DFT results

Formula & Case & Method & Remark & Result \\
\hline
shorted metal-ferroelectric-metal structure of Pca2_1 Hf$_{0.5}$Zr$_{0.5}$O$_2$(111) with Ru(0001) as top and bottom electrodes & 6 cation planes thick, ordered alloy, hcp Ru strained to fit the film, abrupt single-domain model, polarization counted from cubic fluorite, with W in place of the metal of the electrode's first plane at its top interface, polarized away from the top interface & r2SCAN+rVV10 & not checked against measurements & zero-field OOP polarization of the mid-film geometry (ref. cubic fluorite) 36.9 μC cm⁻²; D at the film center 38.4 μC cm⁻²; through-thickness strain in the middle of the film relative to bulk strained to the same in-plane lattice -0.1 %; mean bulk cation–anion polar displacement along the out-of-plane direction 0.17 Å \\
tetragonal P4mm KNbO$_3$(001) ferroelectric capacitor with Pt(001) electrodes under short-circuit boundary conditions & 16 cation planes thick, ending in NbO2 below and KO above, fcc Pt strained to fit the film, abrupt single-domain model, polarized toward the top interface & r2SCAN+rVV10 & not checked against measurements; a band edge is near the Fermi level in r2SCAN+rVV10, so carriers may spill into the film & out-of-plane polarization of the mid-film structure, evaluated at zero field 37.5 μC cm⁻²; D at the film center 37.5 μC cm⁻² \\
wurtzite-phase Ga$_{0.67}$Sc$_{0.33}$N (0001) layer between two grounded Al-terminated RhAl (001) contacts & 8 cation planes thick, ordered alloy with zigzag chains of the rarer cation, CsCl-type RhAl strained to fit the film, abrupt single-domain model & r2SCAN+rVV10 & not checked against measurements & zero-field OOP polarization of the mid-film geometry (layered-hexagonal ref.) 120.2 μC cm⁻²; D at the film center 124.0 μC cm⁻²; through-thickness strain in the middle of the film relative to bulk strained to the same in-plane lattice 0.5 %; mean bulk cation–anion polar displacement along the out-of-plane direction 0.58 Å \\
a shorted capacitor of polar (Pca21) Hf0.5Zr0.5O2 (001) between W(110) electrodes & 8 cation planes thick, ordered alloy, bcc W strained to fit the film, abrupt single-domain model, polarization counted from cubic fluorite, with Mo in place of all the outermost cations and 1 O added for each outermost cation at its top interface, polarized away from the top interface & r2SCAN+rVV10 & not checked against measurements & zero-field OOP polarization of the mid-film geometry (ref. cubic fluorite) 53.1 μC cm⁻²; through-thickness strain in the middle of the film relative to bulk strained to the same in-plane lattice -0.1 %; mean bulk cation–anion polar displacement along the out-of-plane direction 0.29 Å \\
slab of Pca2_1 Hf$_{0.5}$Zr$_{0.5}$O$_2$(111) in contact on both sides with the (111) surface of short-circuited platinum electrodes & 6 cation planes thick, ordered alloy, fcc Pt strained to fit the film, abrupt single-domain model, polarization counted from cubic fluorite, with 1/2 H added for each outermost cation at its top interface, polarized toward the top interface & r2SCAN+rVV10 & not checked against measurements; an electrode reconstructed & zero-field OOP polarization of the mid-film geometry (ref. cubic fluorite) 29.9 μC cm⁻²; D at the film center 29.2 μC cm⁻²; through-thickness strain in the middle of the film relative to bulk strained to the same in-plane lattice -0.1 % \\
wurtzite-phase Zn$_{0.67}$Mg$_{0.33}$O(0001) layer between two tungsten (110) contacts held at the same potential & 8 cation planes thick, ordered alloy with zigzag chains of the rarer cation, bcc W strained to fit the film, single domain & r2SCAN+rVV10 & not checked against measurements; the electrode is strained by up to 5.7%; an interface reacted; carriers spilled into the film in r2SCAN+rVV10, so barriers and fields reflect a pinned band edge, not the interface & zero-field OOP polarization of the mid-film geometry (layered-hexagonal ref.) 84.5 μC cm⁻²; D at the film center 85.9 μC cm⁻² \\
wurtzite-phase Al$_{0.67}$Sc$_{0.33}$N(0001) layer between two molybdenum (110) contacts held at the same potential & 8 cation planes thick, ordered alloy with zigzag chains of the rarer cation, bcc Mo strained to fit the film, abrupt single-domain model, with 1/3 N removed and 1/3 O added for each outermost cation at its top interface, polarized away from the top interface & r2SCAN+rVV10 & not checked against measurements & zero-field OOP polarization of the mid-film geometry (layered-hexagonal ref.) 109.0 μC cm⁻²; D at the film center 110.0 μC cm⁻²; through-thickness strain in the middle of the film relative to bulk strained to the same in-plane lattice 0.3 %; mean bulk cation–anion polar displacement along the out-of-plane direction 0.50 Å \\
wurtzite-phase Al$_{0.67}$Sc$_{0.33}$N(0001) layer between two platinum (111) contacts held at the same potential & 8 cation planes thick, ordered alloy with zigzag chains of the rarer cation, fcc Pt strained to fit the film, abrupt single-domain model, with Nb in place of the metal of the electrode's first plane at its top interface, polarized away from the top interface & r2SCAN+rVV10 & not checked against measurements; an electrode reconstructed & zero-field OOP polarization of the mid-film geometry (layered-hexagonal ref.) 113.4 μC cm⁻²; D at the film center 117.6 μC cm⁻²; through-thickness strain in the middle of the film relative to bulk strained to the same in-plane lattice 0.9 % \\
a shorted capacitor of wurtzite Ga0.67Sc0.33N (0001) between B-ended TiB2(0001) electrodes & 8 cation planes thick, ordered alloy with zigzag chains of the rarer cation, AlB2-type TiB2 strained to fit the film, single domain & r2SCAN+rVV10 & not checked against measurements; the electrode is strained by up to 5.3%; an electrode reconstructed; an interface reacted & zero-field OOP polarization of the mid-film geometry (layered-hexagonal ref.) 119.0 μC cm⁻²; D at the film center 121.8 μC cm⁻²; through-thickness strain in the middle of the film relative to bulk strained to the same in-plane lattice 0.5 % \\
polar Pca2_1 Hf$_{0.5}$Zr$_{0.5}$O$_2$(001) slab between the Ti faces of two TiN(111) electrodes shorted together & 8 cation planes thick, ordered alloy, rock-salt TiN strained to fit the film, abrupt single-domain model, polarization counted from cubic fluorite, with Hf in place of all the outermost cations at its top interface, polarized toward the top interface & r2SCAN+rVV10 & not checked against measurements & zero-field OOP polarization of the mid-film geometry (ref. cubic fluorite) 54.5 μC cm⁻²; D at the film center 54.7 μC cm⁻²; through-thickness strain in the middle of the film relative to bulk strained to the same in-plane lattice -0.2 %; mean bulk cation–anion polar displacement along the out-of-plane direction 0.29 Å \\